An O atom (bonded to 3 In and 1 Ga; 2.34 Å from the defect) at an O vacancy (charge +2; the missing O was bonded to 3 In and 1 Ga; nearest metals In at 2.1 Å, In at 2.2 Å, In at 2.6 Å, Ga at 2.6 Å and In at 3.6 Å) in amorphous indium gallium oxide with an atomic In:Ga ratio of 3:1 was studied in r2SCAN meta-GGA (remark: not checked against measurements; a learned potential made the glass; without the cell's charged background, about 0.2 eV higher per unit of positive charge; with the core hole its sign may differ), where its initial-state chemical shift of the O 1s binding energy from its mean in the defect-free film equals 0.21 eV and its O 1s binding energy shift in the initial-state approximation, relative to the same atom without the defect equals 0.11 eV.
Within transition-state theory with Eckart tunneling on PBE0-D3(BJ)//ωB97X-D3(BJ), RhCl3 + HBr → RhHBrCl3 (gas phase, oxidative addition) (remark: the same calculation in ωB97M-V missed its lab check on rates; a ground state's spin is unsure; needs a change of spin, so may be far slower; may be far slower at low pressure; a path in another spin may be far faster) is found to have a log10 of the high-pressure-limit rate constant (cm³ molecule⁻¹ s⁻¹) for the triplet pathway at 100 °C of -19.4, a log10 of the high-pressure-limit rate constant (cm³ molecule⁻¹ s⁻¹) for the triplet pathway at 200 °C of -17.9, a log10 of the high-pressure-limit rate constant (cm³ molecule⁻¹ s⁻¹) for the triplet pathway at 300 °C of -16.9 and a log10 of the high-pressure-limit rate constant (cm³ molecule⁻¹ s⁻¹) for the triplet pathway at 400 °C of -16.1.
Within LAK on r2SCAN geometries, an O atom (bonded to 5 In; 2.58 Å from the defect) at an O vacancy holding two H (charge 0; as two H on metals; the missing O was bonded to 3 In; nearest metals In at 2.2 Å, In at 2.3 Å, In at 2.4 Å, In at 3.2 Å and In at 3.2 Å) in glassy In2O3 (remark: such values missed their lab check; a learned potential made the glass) is found to have a nuclear quadrupole coupling constant C_Q of ¹⁷O of 0.98 MHz.
Within r2SCAN+rVV10, fluorinated MgO(111) (13.1 bridging F nm⁻²) with 6.6 HF nm⁻² adsorbed (0.92 nm^2 surface supercell) (remark: a rebuilt layer, which a real surface needn't reach) is found to have an avg. Bader partial charge prior to modification, surface O binding 1 added H of -1.73 e, a final-state mean Bader charge of surface oxygen bonded to 1 added H of -1.52 e, an initial mean bond distance to back-bonded Mg neighbours, intact bonds, for surface O that takes up 1 added H of 2.099 angstrom and an average length of the unbroken O–Mg back bonds after surface modification, for surface O atoms with 1 added H attached of 2.094 angstrom.